Calculated properties

Al on B's site in h-BN (P63/mmc) (at the measured lattice, charge -1, spin 1/2, about Cs symmetry, nucleus: B with 3 N at 1.44 to 1.45 Å, 2.53 Å from the atom with the most spin, mean of 2 alike) was studied in HSE06 (remark: this charge is never the stable one), where its boron-11 quadrupole coupling constant (QCC) equals 3.62 MHz, its EFG asymmetry (Vxx − Vyy)/Vzz equals 0.01, its net unpaired spin inside the atomic Voronoi polyhedron equals 0.023 electrons and its p-orbital spin population in the atom's PAW sphere equals 0.011 electrons.